DFT results

ordered Ga$_{0.25}$Al$_{0.75}$As$_{0.25}$Sb$_{0.75}$ (R3m)
functional: DFT (PBEsol)
bulk modulus: 57 GPa

Mo$_2$TaW$_2$N$_5$ (molybdenum tantalum tungsten nitride) (P3m1)
functional: HSE06 hybrid DFT
density of states within about 0.2 eV of the Fermi level: 0.370 states/eV per atom